Q: What does PBEsol (on a learned potential's structures, which DFT didn't relax again where its forces were small, with any size correction from that potential's own relaxations) give for Ca₄P₆N₁₂Te (I4̄3m, #217) (ion: Cu, by: interstitial, directions: 1)?
A: The Cu interstitial migration barrier is 2.45 eV.

Task: estimate the DFT (r2SCAN) result for Nb₂Ba₅O₁₀ (C2, #5) (species: CO2 H2O).
Answer: energy liberated on incorporation of CO₂ 2.69 eV per molecule, first-step CO₂ uptake by mass 4.3 %, energy liberated on incorporation of H₂O 1.52 eV per molecule and first-step H₂O uptake by mass 1.7 %

Task: estimate the the learned potential PET-MAD (on structures that it relaxed and DFT didn't) result for melilite-type Be₂La₂GeO₇ (ion: Cu, by: interstitial).
Answer: MLIP-predicted Em(Cu_i) 0.67 eV and MLFF-predicted migration energy Em for 3D diffusion of Cu_i 0.72 eV

Task: estimate the VASP (PBE+U) result for the carbon defect in Al₂₄Ga₉In₃N₃₆.
Answer: transition level referenced to the VBM 1.326 eV, log10 hole capture coefficient -8.60 cm³/s, temperature of the DLTS peak 650 K and rate coefficient for radiative electron capture 0.399 10⁻¹³ cm³/s

Q: What does DFT (r2SCAN) give for U3Fe2Si7 (Cmmm)?
A: The largest local moment is 2.19 Bohr magnetons and the absolute spin polarisation at the Fermi level is 20 %.

Task: estimate the DFT (r2SCAN) result for Ni₃Pr₂As₂P₂ (P4̄m2, #115).
Answer: formation energy -1.03 eV/atom

Q: What does hybrid DFT (HSE06) give for a 2:1 CN:Sb mixed monolayer on the silicon face of cubic (3C) SiC(111) strained by −0.5%?
A: The ionisation potential is 9.74 eV and the E_vac − E_CBM is 7.54 eV.

Task: estimate the DFT code (LDA) result for −3% strained Si(111) with a mixed 2:1 CH₃/Cl termination (remark: counted from the hydrogen-terminated face).
Answer: surface stress change Δτ 0.131 N/m

Q: What does DFT (PBEsol) give for Li2BaCaH6 (P4/mmm)?
A: The calculated minimum direct band gap is 1.62 eV.

Q: What does our DFT code (PBEsol) give for 20 nm of Si with 1×10²¹ cm⁻³ As on 1×10¹⁸ cm⁻³ B, after 0.01 s at 1250 °C with 10 times the interstitials?
A: The drive-in distance is 8.02 nm, the sheet rho is 221 Ω/sq, the profile slope at xj is 0.918 nm/decade and the active dopant concentration at zero depth is 30.6 10¹⁹ cm⁻³.

Q: What does PET-MAD, on a structure that it relaxed and DFT didn't give for the (0001) surface of LaNi3 (R-3m)?
A: The N adsorption energy from a machine-learned potential (structure relaxed with the same potential) is -1.45 eV.

Task: estimate the r2SCAN+rVV10 result for La₂BaO₂F₄ (I4/mmm, #139).
Answer: volume per atom 17.0 Å³ per atom